DFT results

Pu5Ru2Pt (space group I4/mcm) by r2SCAN → volume 23 Å³ per atom